DFT results

Formula, Symmetry, Theory, Remark, Result
orthorhombic GaLiSTe, No. 24, r²SCAN, -, harmonic mean of the directional hole effective masses 0.457 m0
Be5STe4, R3m, MS1, -, harmonic mean of the directional hole effective masses 0.332 m0
orthorhombic TiBaS₃, No. 65, TASK, -, harmonic mean of the directional hole effective masses 0.644 m0
trigonal NaRbTeCl₆, No. 149, LDA, doubtful, harmonic mean of the directional hole effective masses 5.440 m0
monoclinic Bi₂Mg₂O₇, No. 12, HSE, doubtful, harmonic mean of the directional hole effective masses 1.344 m0
triclinic CuY₃O₆, No. 2, GGA-PBEsol, doubtful, harmonic mean of the directional hole effective masses 1.351 m0
cubic BaKSb, No. 216, r²SCAN, doubtful, harmonic mean of the directional hole effective masses 1.185 m0
rhombohedral TaAlPb₂O₆, No. 148, GGA-PBEsol, -, harmonic mean of the directional hole effective masses 0.430 m0; VRH shear modulus G 96.92 GPa; polycrystalline Young's modulus (Hill) 248.0 GPa; single-crystal elastic constant C11 324.3 GPa; single-crystal elastic constant C12 124.3 GPa